First-principles data

When the recoil ejection of Cl from the surface of amorphous HfO2 surface with 6.7 nm⁻² OH, modified by OH→Cl replacement at 5.0 nm⁻² (kick along the outward normal to the Cl atom, which has 3 Cl-Hf bonds to the surface and lies 2.01 Å below the highest atom, 1.19 nm² cell at 0 K) is calculated with r²SCAN molecular dynamics (remark: not checked against measurements; the fragment may still share charge with the slab where its flight was stopped; a learned potential made the glass; from the kinematics of one elastic head-on hit from behind, so not a sputtering threshold), the kinematic minimum of the He ion energy for producing the threshold recoil is 20.4 eV, the kinematic minimum of the Ne ion energy for producing the threshold recoil is 8.03 eV, the kinematic minimum of the Ar ion energy for producing the threshold recoil is 7.45 eV, the kinematic minimum of the Kr ion energy for producing the threshold recoil is 8.88 eV, the kinematic minimum of the Xe ion energy for producing the threshold recoil is 11.1 eV and the threshold electron energy for knock-on ejection is 108 keV.
When the recoil ejection of Cu from the surface of initially clean Cu(111) surface with O at a coverage of 13.7 × 10¹⁴ cm⁻² (kick along the outward normal to the Cu atom, which has 4 Cu-Cu and 2 Cu-O bonds to the surface and lies 0.93 Å below the highest atom, 0.66 nm² cell at 0 K) is calculated with r²SCAN molecular dynamics (remark: this method missed its lab check on differences between elements' cohesive energies; it probably has to squeeze past another atom; from the kinematics of one elastic head-on hit from behind, so not a sputtering threshold), the kinematic minimum of the He ion energy for producing the threshold recoil is 34.8 eV, the kinematic minimum of the Ne ion energy for producing the threshold recoil is 10.6 eV, the kinematic minimum of the Ar ion energy for producing the threshold recoil is 8.19 eV, the kinematic minimum of the Kr ion energy for producing the threshold recoil is 7.92 eV, the kinematic minimum of the Xe ion energy for producing the threshold recoil is 8.83 eV and the threshold electron energy for knock-on ejection is 190 keV.
We ran r²SCAN molecular dynamics on the recoil ejection of Ti from the surface of bare TiC(100) (kick along the outward normal to the Ti atom, which has 5 Ti-C bonds to the surface and lies 0.10 Å below the highest atom, 0.75 nm² cell at 0 K) (remark: not checked against measurements; the free atom's calculated spin isn't the real one's; from the kinematics of one elastic head-on hit from behind, so not a sputtering threshold) and found that its kinematic minimum of the He ion energy for producing the threshold recoil is 55.1 eV, its kinematic minimum of the Ne ion energy for producing the threshold recoil is 18.8 eV, its kinematic minimum of the Ar ion energy for producing the threshold recoil is 15.8 eV, its kinematic minimum of the Kr ion energy for producing the threshold recoil is 17.0 eV, its kinematic minimum of the Xe ion energy for producing the threshold recoil is 20.0 eV and its threshold electron energy for knock-on ejection is 271 keV.
When the recoil ejection of I from the surface of H-passivated Si(111) (one H per top-layer Si) after substitution of I for H at 5.2 nm⁻² (kick along the outward normal to the I atom, which has 1 I-Si bond to the surface and is outermost, 1.15 nm² cell at 0 K) is calculated with r²SCAN molecular dynamics (remark: this method missed its lab check on differences between elements' cohesive energies; from the kinematics of one elastic head-on hit from behind, so not a sputtering threshold), the kinematic minimum of the He ion energy for producing the threshold recoil is 30.6 eV, the kinematic minimum of the Ne ion energy for producing the threshold recoil is 7.66 eV, the kinematic minimum of the Ar ion energy for producing the threshold recoil is 4.98 eV, the kinematic minimum of the Kr ion energy for producing the threshold recoil is 3.79 eV, the kinematic minimum of the Xe ion energy for producing the threshold recoil is 3.63 eV and the threshold electron energy for knock-on ejection is 179 keV.
When the recoil ejection of P from the surface of bare GaP(110) (kick along the outward normal to the P atom, which has 4 P-Ga bonds to the surface and lies 2.13 Å below the highest atom, 1.25 nm² cell at 0 K) is calculated with r²SCAN molecular dynamics (remark: not checked against measurements; it probably has to squeeze past another atom; a weaker kick sends it skimming sideways, and might free it in the end; from the kinematics of one elastic head-on hit from behind, so not a sputtering threshold), the kinematic minimum of the He ion energy for producing the threshold recoil is 27.4 eV, the kinematic minimum of the Ne ion energy for producing the threshold recoil is 11.6 eV, the kinematic minimum of the Ar ion energy for producing the threshold recoil is 11.3 eV, the kinematic minimum of the Kr ion energy for producing the threshold recoil is 14.1 eV, the kinematic minimum of the Xe ion energy for producing the threshold recoil is 18.0 eV and the threshold electron energy for knock-on ejection is 138 keV.
When the recoil ejection of Ti from the surface of clean TiN(100) after substituting O for N at 11.2 nm⁻² (kick along the outward normal to the Ti atom, which has 5 Ti-O bonds to the surface and lies 0.88 Å below the highest atom, 0.71 nm² cell at 0 K) is calculated with r²SCAN molecular dynamics (remark: not checked against measurements; the free atom's calculated spin isn't the real one's; from the kinematics of one elastic head-on hit from behind, so not a sputtering threshold), the kinematic minimum of the He ion energy for producing the threshold recoil is 20.4 eV, the kinematic minimum of the Ne ion energy for producing the threshold recoil is 6.95 eV, the kinematic minimum of the Ar ion energy for producing the threshold recoil is 5.85 eV, the kinematic minimum of the Kr ion energy for producing the threshold recoil is 6.27 eV, the kinematic minimum of the Xe ion energy for producing the threshold recoil is 7.41 eV and the threshold electron energy for knock-on ejection is 114 keV.